DFT results

Within r²SCAN on HSE06 geometries, Li on Mg's site next to a vacancy of Mg in MgO (Fm-3m) (charge 0, spin 1/2, about C2v symmetry, nucleus: Mg with 6 O at 2.02 to 2.32 Å, 2.32 Å from the atom with the most spin, mean of 4 alike) is found to have a CQ(²⁵Mg) of 8.66 MHz and a Voronoi spin population of the atom of -0.002 electrons.